Computed values

strontium magnesium molybdenum nitride SrMg2MoN4 in Pmn2_1, No. 31 by DFT-r2SCAN => average Bader volume per Sr atom 17.7 Å3, average Bader volume per Mg atom 5.6 Å3, average Bader volume per Mo atom 11.8 Å3, average Bader volume per N atom 19.1 Å3
Ba2Au6GeSi in C2/m, No. 12 by DFT-r2SCAN => average Bader volume per Ba atom 27.2 Å3, average Bader volume per Au atom 26.2 Å3, average Bader volume per Ge atom 17.3 Å3, average Bader volume per Si atom 10.5 Å3
potassium manganese uranium oxide K2MnU3O11 in R-3c, No. 167 by r²SCAN+U => average Bader volume per K atom 19.0 Å3, average Bader volume per Mn atom 10.2 Å3, average Bader volume per U atom 14.0 Å3, average Bader volume per O atom 14.5 Å3
cesium thallium aluminum chloride CsTlAl2Cl8 in R-3, No. 148 by r²SCAN+rVV10 => average Bader volume per Cs atom 37.3 Å3, average Bader volume per Tl atom 33.3 Å3, average Bader volume per Al atom 4.5 Å3, average Bader volume per Cl atom 35.1 Å3
lanthanum palladium chloride La6PdCl11 in C2/m, No. 12 by r²SCAN+rVV10 => average Bader volume per La atom 22.6 Å3, average Bader volume per Pd atom 35.3 Å3, average Bader volume per Cl atom 29.2 Å3
Ta6Mo3Fe intermetallic in P2_1/m, No. 11 by DFT-r2SCAN => average Bader volume per Ta atom 16.1 Å3, average Bader volume per Mo atom 17.8 Å3, average Bader volume per Fe atom 15.0 Å3
Mg6PdGa3 in P21/m by DFT-r2SCAN => average Bader volume per Mg atom 7.2 Å3, average Bader volume per Pd atom 37.2 Å3, average Bader volume per Ga atom 34.8 Å3
lanthanum molybdenum manganese silicide LaMoMnSi2 in I-4m2, No. 119 by DFT-r2SCAN => average Bader volume per La atom 21.0 Å3, average Bader volume per Mo atom 18.5 Å3, average Bader volume per Mn atom 13.7 Å3, average Bader volume per Si atom 20.1 Å3
SrIn4Sn4 intermetallic in P4_2/nmc, No. 137 by DFT-r2SCAN => average Bader volume per Sr atom 23.3 Å3, average Bader volume per In atom 27.7 Å3, average Bader volume per Sn atom 33.4 Å3
CsCaIrCl6 in P312 by r²SCAN+rVV10 => average Bader volume per Cs atom 38.6 Å3, average Bader volume per Ca atom 13.1 Å3, average Bader volume per Ir atom 15.0 Å3, average Bader volume per Cl atom 31.4 Å3
Sr2Cu2GaAlO7 in Ima2, No. 46 by r²SCAN+U => average Bader volume per Sr atom 16.3 Å3, average Bader volume per Cu atom 9.7 Å3, average Bader volume per Ga atom 9.7 Å3, average Bader volume per Al atom 3.6 Å3, average Bader volume per O atom 13.6 Å3
Ce5Al intermetallic in P6/mmm, No. 191 by DFT-r2SCAN => average Bader volume per Ce atom 26.5 Å3, average Bader volume per Al atom 24.0 Å3